According to RPBE, diffusion of the interstitial H along the coincidence interface of C54 TiSi2(001) with N-terminated wurtzite AlN(000-1) (surface cells 4:9, twist θ = 0.1°, ε(AlN) = 2.5% and 1.9%, a < b < c) (remark: the same calculation in r2SCAN missed its lab check; an idealized interface; some host atoms leave their sites in the lowest form) has a defect segregation energy, E_seg, from the TiSi2 bulk to the boundary (negative for attraction) of -0.74 eV.
According to RPBE, diffusion of the pair of substitutional P and a vacancy on Si sites along the (131) twin boundary in C54 TiSi2 (a, b, c in order of increasing length) (remark: not checked against measurements) has a defect segregation energy, E_seg, from the TiSi2 bulk to the boundary (negative for attraction) of -1.25 eV.